Simulation summary

β-Si3N4 (0001) with surface densities of 6.0 nm⁻² for NH2 and 6.0 nm⁻² for NH, C atom (bonded to 3 H and C; one of 2 alike) of intact adsorbed AlMe2(OiPr), coverage 0.67 per nm²
functional: r²SCAN ΔSCF on r²SCAN+rVV10 geometries
remark: its lab check passed, but had no case like this
C 1s BE (vs. E_vac of the adsorbate-free surface, one-point calibration to experiment): 288.47 eV

a-SiO2 (4.1 OH/nm²), C atom (in a molecule with no bond to the surface; bonded to 2 C and 2 Co) of intact adsorbed dicobalt hexacarbonyl tert-butylacetylene, coverage 0.69 per nm²
functional: r²SCAN ΔSCF on r²SCAN+rVV10 geometries
remark: its lab check passed, but had no case like this; one small patch, and a learned potential made the glass; the surface is metastable, as it has a lower form
C 1s BE (vs. E_vac of the adsorbate-free surface, one-point calibration to experiment): 289.72 eV

bare (-111) surface of monoclinic HfO2, C atom (bonded to 3 H and In, and to Hf of the surface) of intact adsorbed InMe3, coverage 0.76 per nm²
functional: PBEsol ΔSCF on r²SCAN+rVV10 geometries
remark: its lab check passed, but had no case like this
C 1s BE (vs. E_vac of the adsorbate-free surface, one-point calibration to experiment): 288.68 eV

bare Mo(110) surface, C atom (bonded to H and 2 C, and to Mo of the surface; C-C 1.43 to 1.46 Å, C-surface Mo 2.25 Å; one of 2 alike) of intact adsorbed benzotriazole, coverage 0.89 per nm²
functional: PBEsol ΔSCF on r²SCAN+rVV10 geometries
remark: its lab check passed, but had no case like this
Fermi-referenced C 1s XPS binding energy calibrated to a single measured peak: 284.26 eV

bare, unpassivated (100) TiN, C atom (bonded to O and Mo, and to Ti of the surface) of intact adsorbed Mo(CO)6, coverage 0.86 per nm²
functional: RPBE ΔSCF on r²SCAN+rVV10 geometries
remark: its lab check passed, but had no case like this
Fermi-referenced C 1s XPS binding energy calibrated to a single measured peak: 284.55 eV

bare Si(100) slab with p(2×2) dimer buckling, C atom (bonded to 3 H and Al; one of 2 alike) of intact adsorbed AlMe2(OiPr), coverage 0.85 per nm²
functional: PBEsol ΔSCF on r²SCAN+rVV10 geometries
remark: its lab check passed, but had no case like this; at best metastable, as a reacted form is lower
C 1s BE (vs. E_vac of the adsorbate-free surface, one-point calibration to experiment): 288.32 eV

Ru(0001) with 1 ML of H in fcc sites, C atom (bonded to 3 H and N; one of 8 alike) of intact adsorbed Zr(NMe2)4, coverage 0.99 per nm²
functional: PBEsol ΔSCF on r²SCAN+rVV10 geometries
remark: its lab check passed, but had no case like this; partly dissociated, with a bond stretched by over 18%; a bond of the surface opens
Fermi-referenced C 1s XPS binding energy calibrated to a single measured peak: 285.24 eV

a-Al2O3 (7.2 OH/nm²), C atom (in C12H33HfN4; bonded to 2 H, N and C; C-N 1.46 Å, C-C 1.53 Å; one of 3 alike) of reacted Hf(NEtMe)4 (turned into C12H33HfN4 (with H from the slab, on O)), coverage 0.45 per nm²
functional: HSE06 ΔSCF on r²SCAN+rVV10 geometries
remark: its lab check passed, but had no case like this; one small patch, and a learned potential made the glass; the surface is metastable, as it has a lower form; other products may be lower
C 1s BE (vs. E_vac of the adsorbate-free surface, one-point calibration to experiment): 290.83 eV

bare, unpassivated (10-10) AlN, C atom (bonded to 3 H and N; one of 2 alike) of intact adsorbed HNMe2, coverage 1.08 per nm²
functional: r²SCAN ΔSCF on r²SCAN+rVV10 geometries
remark: its lab check passed, but had no case like this
C 1s BE (vs. E_vac of the adsorbate-free surface, one-point calibration to experiment): 291.48 eV

bare, unpassivated (110) NiAl, C atom (bonded to 3 H and N; one of 2 alike) of intact adsorbed SiH3(NMe2), coverage 1.08 per nm²
functional: r²SCAN ΔSCF on r²SCAN+rVV10 geometries
remark: its lab check passed, but had no case like this
Fermi-referenced C 1s XPS binding energy calibrated to a single measured peak: 285.91 eV

gaseous isopropylamine (iPrNH2), C atom (bonded to H, N and 2 C), isolated molecule
functional: HSE06 ΔSCF on r²SCAN+rVV10 geometries
C 1s ionization potential (IP, relative to vacuum, aligned to one experimental line): 291.52 eV
C 1s chemical shift referenced to the carbon atom bonded to 4 H in the free CH4 molecule: 0.68 eV

bare, unpassivated (110) InP, C atom (in C2H6N; bonded to 3 H and N; one of 2 alike) of the adsorbed product of the step SiMe3(NMe2) → SiMe3* + NMe2*, coverage 0.68 per nm²
functional: HSE06 ΔSCF on r²SCAN+rVV10 geometries
remark: its lab check passed, but had no case like this; the product may have lower forms
C 1s BE (vs. E_vac of the adsorbate-free surface, one-point calibration to experiment): 289.54 eV

gaseous dicarbonyl(cyclopentadienyl)(ethyl)ruthenium (RuCpEt(CO)2), C atom (bonded to 3 H and C), isolated molecule
functional: RPBE ΔSCF on r²SCAN+rVV10 geometries
remark: its lab check passed, but lacked some of these elements
C 1s ionization potential (IP, relative to vacuum, aligned to one experimental line): 290.07 eV
C 1s chemical shift referenced to the carbon atom bonded to 4 H in the free CH4 molecule: -0.77 eV

hydrogen-passivated Si0.5Ge0.5(100)-2×1 surface (one H on each dimer atom), C atom (in C2H5O2; bonded to H, 2 O and C) of reacted acetic acid (turned into C2H5O2 (with H from the slab, on Si)), coverage 0.82 per nm²
functional: PBEsol ΔSCF on r²SCAN+rVV10 geometries
remark: one random arrangement of the alloy; other products may be lower
C 1s BE (vs. E_vac of the adsorbate-free surface, one-point calibration to experiment): 292.49 eV